crystal	case	functional	remark	Bader charge on W in the ground state [e]	W Bader charge (core-hole state, incl. hole charge) [e]	highest minus lowest initial-state W 4f7/2 core-level shift (CLS) among like atoms [eV]
bare W(110) surface	surface W atom (bonded to 10 W, and to O of the adsorbate; level with the adsorbate-free surface's top heavy atom; one of 5 alike) beside reacted O3 (split into 3 × O (on W)), coverage = 0.88/nm2	r²SCAN on r²SCAN+rVV10 geometries	other products may be lower	0.36	-0.18	0.26